GaS, sheet, +2.4% biaxial strain in its plane by WC → lowest Γ-point phonon frequency excluding acoustic modes (imaginary reported as negative) 66.23 cm^-1